The reaction Al-O + NH3 → Al-NH2 + H-O of one molecule with one Al-O bond in glassy Al2SiO5 (prior to adsorption, one representative bond of length 1.8 Å between the Al to be attacked (bound to 4 O) and the leaving O (bound to 3 Al, at 123° and 127° to the bond)) was studied in r²SCAN+rVV10 (remark: a learned potential made the glass), where its net charge on the attacked Al by Bader partitioning equals 2.50 e and its Bader effective charge of the departing O atom equals -1.66 e.